DFT results

DFT (r2SCAN) predicts that BaSrCa2In4 [R-3m] has a unscreened plasma energy of free electrons of 4.45 eV, a lowest plasmon of 9.92 eV, a plasmonic quality −ε1/ε2 at 633 nm of 0.75, a sunlight absorbed by an opaque piece of 34 %, a daylight through a 10 nm film of 35 % and a width of hyperbolic range of 0.00 eV. DFT (r2SCAN) predicts that YCuAl$_3$ [I4mm] has a unscreened plasma energy of free electrons of 4.69 eV, a least unscreened plasma energy over polarisations of 3.95 eV, a lowest plasmon of 14.61 eV, a sunlight absorbed by an opaque piece of 40 %, a daylight through a 10 nm film of 18 % and a width of hyperbolic range of 0.00 eV. DFT (r2SCAN) predicts that ThCd2Sn [P4/mmm] has a unscreened plasma energy of free electrons of 5.17 eV, a least unscreened plasma energy over polarisations of 4.98 eV, a lowest plasmon of 12.83 eV, a plasmonic quality −ε1/ε2 at 633 nm of 0.66, a sunlight absorbed by an opaque piece of 34 % and a daylight through a 10 nm film of 29 %. DFT (r2SCAN) predicts that YVRu$_2$ [P4/mmm] has a unscreened plasma energy of free electrons of 4.13 eV, a least unscreened plasma energy over polarisations of 3.85 eV, a lowest plasmon of 11.43 eV, a sunlight absorbed by an opaque piece of 38 %, a daylight through a 10 nm film of 12 % and a width of hyperbolic range of 0.00 eV. DFT (r2SCAN) predicts that MgNiIrZn [F-43m] has a unscreened plasma energy of free electrons of 5.83 eV, a lowest plasmon of 15.86 eV, a plasmonic quality −ε1/ε2 at 633 nm of 0.44, a sunlight absorbed by an opaque piece of 36 %, a daylight through a 10 nm film of 27 % and a mean interband ε2 from 800 to 2500 nm of 32. DFT (r2SCAN) predicts that Mn$_2$Ni$_4$Zn$_3$ [P-3m1] has a unscreened plasma energy of free electrons of 5.89 eV, a least unscreened plasma energy over polarisations of 5.61 eV, a lowest plasmon of 14.45 eV, a plasmonic quality −ε1/ε2 at 633 nm of 0.18, a sunlight absorbed by an opaque piece of 39 % and a daylight through a 10 nm film of 29 %. r2SCAN+rVV10 gives La8SnBi4Te3 [R-3m] a unscreened plasma energy of free electrons of 2.82 eV, a lowest plasmon of 11.19 eV, a sunlight absorbed by an opaque piece of 65 %, a daylight through a 10 nm film of 41 %, a width of hyperbolic range of 0.00 eV and a mean interband ε2 from 800 to 2500 nm of 5.5. DFT (r2SCAN) gives Ag$_3$Zn$_7$Al [P3m1] a unscreened plasma energy of free electrons of 6.79 eV, a least unscreened plasma energy over polarisations of 6.53 eV, a lowest plasmon of 10.75 eV, a plasmonic quality −ε1/ε2 at 633 nm of 1.1, a sunlight absorbed by an opaque piece of 20 % and a daylight through a 10 nm film of 15 %.